HSE06 on r2SCAN geometries run on InGaZnO4 (amorphous, low density, 5.53 g/cm³), In atom (with a share of the trapped electrons; neighbours O at 2.15, 2.17, 2.18 and 2.52 Å; nearest metal In at 2.77 Å; 2.07 Å from the defect) at an O vacancy holding one H (charge -1; as H on metal; the missing O was bonded to 2 In and 1 Ga; nearest metals In at 1.4 Å, In at 2.1 Å, Ga at 2.7 Å, Ga at 3.2 Å and Zn at 3.2 Å) (remark: such values missed their lab check, which had only other elements; a learned potential made the glass; it may ionize in a larger cell; metals trap two of the electrons, and in HSE06 such forms are almost never as stable as charge +1) finished: ¹¹⁵In NQCC (C_Q) = -337 MHz, quadrupole asymmetry parameter η = 0.47
RPBE-D3//r2SCAN+rVV10 run on hexafluorobutadiene adsorbed on Si(100)-(2×1), with one Cl on each dimer atom, coverage 0.85 per nm², intact (remark: not checked against measurements) finished: electronic adsorption energy ΔE_ads, exothermic negative = -0.23 eV
r2SCAN+rVV10 run on amorphous SiO2 surface carrying 4.1 × 10¹⁴ OH/cm², band of the O-C stretch of CH3 bonded to O (mixed with the skeletal bend at Si bonded to C and three O; Si-O stretch of O bonded to C and Si; the higher in wavenumber of 2 such; one mode per cell) at the reacting site after the step O-H* + SiPh(OMe)3 → O-SiPh(OMe)2* + MeOH, 1.5 nm² cell (remark: not checked against measurements; one small patch, and a learned potential made the glass; the product may have lower forms) finished: IR band intensity per simulation cell (electric field along the surface normal) = 71 km/mol
transition-state theory on optB88-vdW//r2SCAN+rVV10 run on bare Ru(0001) surface, reaction [C4H9S]* + AlMe3 → Me* + [C4H9S]AlMe2 (AlMe3 = trimethylaluminium) at a full inhibitor layer of butanethiol (bound by BuSH → C4H9S* + ½ H2; 5.7 per nm²), 1.57 nm² cell, gas at 10 Pa (remark: not checked against measurements; with estimated vibrations) finished: Arrhenius activation energy for product desorption into the gas phase at 250 °C = 0.87 eV, log10(k_des/s⁻¹) of the gaseous product at 250 °C = 12.0
r2SCAN+rVV10//rev-vdW-DF2 run on reaction of MoBr4 gas with 2 Al(CH3)3 gas to form solid molybdenum, 2 Al(CH3)Br2(g) and 2 C2H6(g) (remark: this method missed its lab check, putting depositions too far uphill) finished: electronic energy change of the reaction, ΔE = -4.61 eV, ΔG at 200 °C with each gas at 1 bar = -4.63 eV, ΔG at 300 °C with each gas at 1 bar = -4.67 eV, ΔG at 400 °C with each gas at 1 bar = -4.69 eV
r2SCAN+rVV10 run on aminated monoclinic HfO2(001), with 3.8 bridging NH2 and 3.8 bridging OH per nm², band of the symmetric N-H stretch of NH2 bonded to two Hf (4 modes per cell), 1.1 nm² cell (remark: not checked against measurements) finished: IR band intensity per simulation cell (electric field along the surface normal) = 5.8 km/mol
DD-RSH-CAM run on alpha-alumina in R-3c, erbium dopant on an aluminum site (Er_Al) (remark: the host's gap may be too wide; the carriers may be the host's own; 4f levels left out) finished: (0/+1) CTL above the VBM = 1.74 eV, (0/+1) CTL below the CBM = 8.24 eV, (-2/0) CTL above the VBM = 9.48 eV, (-2/0) CTL below the CBM = 0.50 eV
r2SCAN+rVV10 run on Ir(111)-(2×2) with 0.25 ML of O in fcc sites, surface Ir atom (bonded to 9 Ir, and to Cl of the adsorbate; 1.2 Å below the adsorbate-free surface's top heavy atom) beside intact adsorbed Si2Cl6, coverage 0.98 per nm² (remark: at best metastable, as a reacted form is lower) finished: shortest Ir-Ir bond distance = 2.70 Å, longest Ir–Ir bond = 2.73 Å, surface–adsorbate Ir–Cl bond length = 2.71 Å
r2SCAN+rVV10 run on wurtzite AlN with La on 33.3% of the cation sites, stress-free, one quasi-random Al32La16N48 cell, single domain (remark: not checked against measurements) finished: stiffness matrix element C11 = 201 GPa, stiffness matrix element C12 = 114 GPa, stiffness matrix element C13 = 102 GPa, stiffness matrix element C33 = 239 GPa, stiffness matrix element C44 = 43 GPa
ωB97M-V without VV10//ωB97X-D3(BJ) run on gaseous IrCp(CO), name: carbonyl(cyclopentadienyl)iridium (remark: not checked against measurements; a ground state's spin is unsure) finished: average static electronic dipole polarizability = 16.0 Å3
r2SCAN+rVV10 run on vacancy-compensated Sm-doped Pca2₁ ZrO2, Sm on 12.5% of cation sites and vacancies on 3.12% of O sites, stress-free, one quasi-random Zr28Sm4O62 cell, single domain, axis 1 the long one and 3 along the polarization as counted from fluorite (remark: not checked against measurements; a more distorted form of the stress-free polar phase is lower) finished: stiffness matrix element C11 = 324 GPa, stiffness matrix element C22 = 358 GPa, stiffness matrix element C33 = 373 GPa, stiffness matrix element C23 = 137 GPa, stiffness matrix element C13 = 121 GPa, stiffness matrix element C12 = 139 GPa
PBEsol on rescaled r2SCAN geometries run on nickel monoaluminide in Pm-3m, free-standing 3.04 nm thick (110) film, 15 atomic layers, with 8.6 F atoms/nm² adsorbed in an ordered layer on the top face (remark: this method missed its lab check on elements' work functions) finished: work function Φ averaged over both faces = 5.02 eV
r2SCAN run on amorphous multicomponent oxide with In, Ga and Zn cations in a mole ratio of 2:1:2, O atom (bonded to 2 In and 2 Zn; 3.59 Å from the defect) at an O vacancy holding two H (charge +2; as one H on metal and a hydroxyl; the missing O was bonded to 3 In and 1 Ga; nearest metals Ga at 1.8 Å, In at 2.3 Å, In at 2.5 Å, In at 2.5 Å and Ga at 3.6 Å) (remark: not checked against measurements; a learned potential made the glass; without the cell's charged background, about 0.2 eV higher per unit of positive charge; with the core hole its sign may differ) finished: initial-state O 1s binding energy relative to the average for oxygen in the defect-free film = 0.32 eV, initial-state oxygen 1s core-electron binding energy minus that of the same atom without the defect = 0.18 eV